Simulation summary

crystal	space group	case	theory	electron affinity [eV]
In3PAsSb	No. 44	(010)-oriented surface, thickness t = 8.7 Å	PBEsol+D3(BJ)	3.91